Compound  Symmetry  Theory  Heat of formation [eV per atom]
Zr4Ta4Rh  I4/mmm  PET-OMat-S (machine-learned potential)  0.0